Computed values

Task: estimate the PBE0-D3(BJ)//ωB97X-D3(BJ) result for the gas-phase dissociative electron attachment e⁻ + SeMe(tBu) → Se(tBu)⁻ + CH3 (remark: not checked against measurements).
Answer: thermodynamic energy threshold E_thr at 0 K 0.82 eV